## WSSe bilayer undergoing AbA BcB → AbA CaC interlayer sliding, layers S-W-Se (lower) and Se-W-S (upper) counted from the bottom, at -4% biaxial strain, sites lettered from the bottom, anions in capitals
LDA results
remark: not checked against measurements
lattice const. (fixed to the 1L value at this strain): 3.063 angstrom
change in electrostatic potential difference across the slab (vacuum above minus vacuum below): 54.2 mV
switchable 2D polarization (half the absolute change in out-of-plane dipole moment per unit area): 0.240 pC/m
potential energy barrier for sliding one layer over the other: 12.91 meV per unit cell
barrier height per unit area along the sliding path: 1.589 meV/Å²
maximum interfacial shear stress between the sliding layers: 457 MPa

## monolayer of AlGaTe$_{3}$ adopting the α-In$_{2}$Se$_{3}$ structure, layer sequence Te–Ga–Te–Al–Te from top to bottom, relaxed from a polar start, fourfold metal below and sixfold above
r²SCAN results
remark: not checked against measurements; the polar form is unstable; another form is lower than the polar one
a: 4.118 angstrom
distance between the top and bottom atomic planes: 6.89 angstrom
out-of-plane offset of the central anion from the metals' mean height, positive upward: 0.395 angstrom
out-of-plane 2D polarisation (positive upwards): -8.52 pC/m
V(top vacuum) − V(bottom vacuum): -0.963 V